Calculated properties

ligand redistribution SiH₂ClCH₃(g) + AlH₃(g) → SiH₃Cl(g) + AlH₂(CH₃)(g)
functional: r²SCAN-D4//ωB97X-D3(BJ)
remark: not checked against measurements
activation enthalpy at 298 K (from separated reactants, singlet path): 60.8 kJ/mol

ligand redistribution SnH₂Cl₂(g) + SiH₄(g) → SnH₃Cl(g) + SiH₃Cl(g)
functional: PW6B95-D3(BJ)//ωB97X-D3(BJ)
remark: not checked against measurements
activation enthalpy at 298 K (from separated reactants, singlet path): 125.5 kJ/mol

silyl-transfer reaction SiBr₄ + Si₂Cl₆ → SiBr₃SiCl₃ + SiBrCl₃ in the gas phase
functional: PBE0-D3(BJ)//ωB97X-D3(BJ)
remark: not checked against measurements
activation enthalpy at 298 K (from separated reactants, singlet path): 305.8 kJ/mol

protolytic elimination of HCl from Ti(NH₂)Cl₃ + NH₃ to form Ti(NH₂)₂Cl₂ in the gas phase
functional: ωB97M-V//ωB97X-D3(BJ)
remark: this method missed its lab check on activation energies; the saddle lies below the separated products
activation enthalpy at 298 K (from separated reactants, singlet path): 57.3 kJ/mol

the gas-phase protolysis PtClI(CO)2 + HI → PtI2(CO)2 + HCl
functional: PBE0-D3(BJ)//ωB97X-D3(BJ)
remark: the same calculation in ωB97M-V missed its lab check on activation energies
activation enthalpy at 298 K (from separated reactants, singlet path): 33.2 kJ/mol

protolytic elimination of CH₄ from SiCl(CH₃)₂(OCH₃) + CH₃OH to form SiCl(CH₃)(OCH₃)₂ in the gas phase
functional: ωB97M-V//ωB97X-D3(BJ)
remark: this method missed its lab check on activation energies
activation enthalpy at 298 K (from separated reactants, singlet path): 152.0 kJ/mol

protolytic elimination of HCl from Ti(CH₃)Cl₃ + HI to form Ti(CH₃)Cl₂I in the gas phase
functional: PBE0-D3(BJ)//ωB97X-D3(BJ)
remark: the same calculation in ωB97M-V missed its lab check on activation energies
activation enthalpy at 298 K (from separated reactants, singlet path): 42.8 kJ/mol

protolytic elimination of HF from Ti(NH₂)₃F + NH₃ to form Ti(NH₂)₄ in the gas phase
functional: CCSD(T)//ωB97X-D3(BJ)
remark: the same calculation in ωB97M-V missed its lab check on activation energies; the saddle lies below the separated products; its basis overbinds saddles with such heavy atoms, so the barrier is probably too low
activation enthalpy at 298 K (from separated reactants, singlet path): 65.3 kJ/mol

protolytic elimination of CH₄ from Al(CH₃)₂Cl + CH₃CH₂OH to form Al(CH₃CH₂O)(CH₃)Cl in the gas phase
functional: CCSD(T)//ωB97X-D3(BJ)
remark: the same calculation in ωB97M-V missed its lab check on activation energies
activation enthalpy at 298 K (from separated reactants, singlet path): -23.2 kJ/mol

protolytic elimination of CH₄ from Al(CH₃O)₂(CH₃) + CH₃OH to form Al(CH₃O)₃ in the gas phase
functional: PW6B95-D3(BJ)//ωB97X-D3(BJ)
remark: the same calculation in ωB97M-V missed its lab check on activation energies
activation enthalpy at 298 K (from separated reactants, singlet path): -8.6 kJ/mol

the gas-phase abstraction Zn(C2H5)2 + NH2 → Zn(C2H4)(C2H5) + NH3
functional: PW6B95-D3(BJ)//ωB97X-D3(BJ)
remark: the same calculation in ωB97M-V missed its lab check on activation energies
activation enthalpy at 298 K (from separated reactants, doublet path): -32.6 kJ/mol

the gas-phase abstraction Rh(Me-amd)(CO)2 + F → Rh(CH3NC(CH3)NCH2)(CO)2 + HF, Me-amd: N,N'-dimethylacetamidinate
functional: PW6B95-D3(BJ)//ωB97X-D3(BJ)
remark: the same calculation in ωB97M-V missed its lab check on activation energies; a lower saddle may exist
activation enthalpy at 298 K (from separated reactants, doublet path): -132.8 kJ/mol

gas-phase protolytic ligand exchange between RhCl₃ and (CH₃)₃CNH₂ forming Rh((CH₃)₃CNH)Cl₂ and HCl
functional: PBE0-D3(BJ)//ωB97X-D3(BJ)
remark: the same calculation in ωB97M-V missed its lab check on activation energies; a ground state's spin is unsure
activation enthalpy at 298 K (from separated reactants, triplet path): -20.7 kJ/mol

gas-phase oxidative-addition pathway from Rh(CH₂CHCH₂)(CO)₂ + HF to RhH(CH₂CHCH₂)F(CO)₂
functional: PW6B95-D3(BJ)//ωB97X-D3(BJ)
remark: the same calculation in ωB97M-V missed its lab check on activation energies
activation enthalpy at 298 K (from separated reactants, singlet path): 157.2 kJ/mol

gas-phase ligand exchange Ir(hfac)(CO)2 + SiH2Cl2 → IrCl(CO)2 + SiH2ClOC(CF3)(CHC(CF3)(O)), hfac: hexafluoroacetylacetonate
functional: ωB97M-V//ωB97X-D3(BJ)
remark: not checked against measurements; the saddle lies below the separated products
activation enthalpy at 298 K (from separated reactants, singlet path): 89.6 kJ/mol

gas-phase reaction WCl5 + Si(NH2)(OSiH3)3 → W(NHSi(OSiH3)3)Cl4 + HCl, second reactant: a molecular model of an amino group on oxide; surface modeled: silicon oxynitride
functional: PBE0-D3(BJ)//ωB97X-D3(BJ)
remark: not checked against measurements; strong spin-orbit coupling is left out
activation enthalpy at 298 K (from separated reactants, doublet path): -7.5 kJ/mol

Zn(CH₃CH)(C₂H₅) + OH abstraction channel of the gas-phase O + Zn(C₂H₅)₂ reaction
functional: ωB97M-V//ωB97X-D3(BJ)
remark: this method missed its lab check on activation energies; the saddle lies below the separated products
activation enthalpy at 298 K (from separated reactants, triplet path): -91.5 kJ/mol

protolytic elimination of HCl from GeCl₂(NH₂)₂ + NH₃ to form GeCl(NH₂)₃ in the gas phase
functional: PBE0-D3(BJ)//ωB97X-D3(BJ)
remark: the same calculation in ωB97M-V missed its lab check on activation energies; the saddle lies below the separated products
activation enthalpy at 298 K (from separated reactants, singlet path): 10.8 kJ/mol

gas-phase oxidative-addition pathway from MoI₄ + H₂ to MoH₂I₄
functional: PW6B95-D3(BJ)//ωB97X-D3(BJ)
remark: the same calculation in ωB97M-V missed its lab check on activation energies; the saddle lies below the product
activation enthalpy at 298 K (from separated reactants, singlet path): 106.2 kJ/mol

gas-phase abstraction Ni(EtCp)2 + F → Ni(cyclo[C(CHCH3)CHCHCHCH])(EtCp) + HF
functional: PW6B95-D3(BJ)//ωB97X-D3(BJ)
remark: the same calculation in ωB97M-V missed its lab check on activation energies
activation enthalpy at 298 K (from separated reactants, doublet path): -174.7 kJ/mol

gas-phase abstraction Rh(EtCp)(chd) + CH3 → Rh(cyclo[CH2CHCHCHCHCH])(EtCp) + CH4, chd: 1,3-cyclohexadiene
functional: r²SCAN-D4//ωB97X-D3(BJ)
remark: the same calculation in ωB97M-V missed its lab check on activation energies
activation enthalpy at 298 K (from separated reactants, doublet path): 11.4 kJ/mol

gas-phase oxidative-addition pathway from Rh(CH₂CHCH₂)(CO) + HF to RhH(CH₂CHCH₂)F(CO)
functional: r²SCAN-D4//ωB97X-D3(BJ)
remark: the same calculation in ωB97M-V missed its lab check on activation energies
activation enthalpy at 298 K (from separated reactants, singlet path): 2.5 kJ/mol

gas-phase protolytic ligand exchange between ReF₆ and HN(CH₃)₂ forming Re(N(CH₃)₂)F₅ and HF
functional: PW6B95-D3(BJ)//ωB97X-D3(BJ)
remark: the same calculation in ωB97M-V missed its lab check on activation energies; strong spin-orbit coupling is left out
activation enthalpy at 298 K (from separated reactants, doublet path): 29.9 kJ/mol

ligand redistribution HfH₃(CH₃O)(g) + SiH₄(g) → HfH₄(g) + SiH₃OCH₃(g)
functional: PBE0-D3(BJ)//ωB97X-D3(BJ)
remark: not checked against measurements; the saddle lies below the separated products
activation enthalpy at 298 K (from separated reactants, singlet path): 64.5 kJ/mol